DFT results

compound & space group & system & method & result \\
\hline
CrGa & P4/nmm & - & hybrid DFT (HSE06) & bulk modulus K 168 GPa \\
wolframite indium tantalate & - & -2% biaxial strain in the (010) plane & mBJ & calculated energy band gap 5.32 eV \\
CaTlO3 & Pm-3m & - & DFT (r2SCAN) & near-Fermi-level density of states (DOS, window half-width ≈ 0.2 eV) 0.182 states/eV per atom; VRH shear modulus G 45.52 GPa; Hill Young's modulus E_H 121.4 GPa; single-crystal elastic constant C11 230.9 GPa; single-crystal elastic constant C12 67.51 GPa; single-crystal elastic constant C44 30.11 GPa \\
HfRu6Sn & P4/mmm & - & hybrid DFT (HSE06) & calculated energy band gap 0.00 eV \\